Simulation summary

H_i in a-In-Ga-O (In:Ga = 2:1) (structure 3, 180 atoms per cell) was studied in r2SCAN (remark: a learned potential made the glass; not checked against measurements), where its mean energy over all O sites relative to the most stable form found, charge +1 equals 0.96 eV and its σE over all O sites, q = +1 equals 0.42 eV.

Within scalar-relativistic ωB97M-V, an isolated V⁰–Ru⁰ atom pair (lowest electronic state found, relative to the separated-atom limit) (remark: not checked against measurements) is found to have a pair potential V(r) at r = 1.2 Å of 30.58 eV, a pair potential V(r) at r = 1.3 Å of 15.53 eV, a pair potential V(r) at r = 1.4 Å of 6.508 eV, a pair potential V(r) at r = 1.5 Å of 1.470 eV, a pair potential V(r) at r = 1.6 Å of -1.132 eV and a pair potential V(r) at r = 1.8 Å of -2.572 eV.

A Ga atom (bonded to 4 O at 1.79 to 1.89 Å) in low-density a-InGaZnO4 model with ρ = 5.24 g·cm⁻³ (defect-free, melt-quenched sample 3) was studied in r²SCAN with semicore states (remark: such values missed their lab check; a learned potential made the glass), where its C_Q(⁷¹Ga) equals 15.7 MHz.

Within r2SCAN, an O atom (bonded to 2 In and 2 Zn; 2.45 Å from the defect) at interstitial H (charge +1; as a hydroxyl; nearest metals Zn at 2.5 Å, Zn at 2.6 Å, In at 2.6 Å, In at 2.6 Å and Zn at 2.8 Å) in amorphous In-Zn oxide (In:Zn = 1:2) (remark: not checked against measurements; a learned potential made the glass; without the cell's charged background, about 0.2 eV higher per unit of positive charge; with the core hole its sign may differ) is found to have a ΔEB(O 1s, initial state) with respect to the pristine-film O average of 0.10 eV and an initial-state chemical shift of the O 1s XPS binding energy from the same atom's defect-free value of 0.16 eV.

Within PBEsol, Ni2TiSn in Fm-3m, #225 (after r2SCAN structural relaxation) (remark: the lattice has imaginary phonons at 295 K in one or more functionals) is found to have a G/A (ballistic) across (001) of 0.560 ×10¹⁵ S/m², a G/A (ballistic) across (110) of 0.575 ×10¹⁵ S/m² and a G/A (ballistic) across (111) of 0.600 ×10¹⁵ S/m².

the reaction NbCp(CO)4* → Nb(CO)4* + (Cp)* on Si-terminated NbSi2(10-12) was studied in harmonic transition-state theory on RPBE//rev-vdW-DF2 (remark: the barrier may be far too high, as the path may not begin at the reactant's lowest pose), where its log10 γ at 300 °C, γ = reaction probability per gas-surface collision equals -20.9.

Within PBEsol, an Y substitutional in Rh (remark: this method missed its lab check) is found to have a hydrostatic strain-induced shift in formation energy at ΔV/V = -1.5% of 247 meV, a hydrostatic strain-induced shift in formation energy at ΔV/V = +1.5% of -244 meV, a ΔEf at -2% biaxial strain in the (111) plane of 480 meV, a ΔEf at +2% biaxial strain in the (111) plane of -485 meV, a change in defect formation energy at -1% strain under uniaxial stress along [100] of 61 meV and a change in defect formation energy at +1% strain under uniaxial stress along [100] of -66 meV.

Within r²SCAN+rVV10, (1,3-cyclohexadiene)(p-cymene)ruthenium adsorbed on amorphous HfO2 with 6.7 OH per 100 Å² of surface (1.19 nm² supercell) (remark: one patch of a glass that a learned potential made) is found to have a shortest H–Hf distance between the molecule and the surface (H in the molecule, Hf in the surface) of 2.87 Å and a q_Bader of the adsorbed molecule of 0.00 e.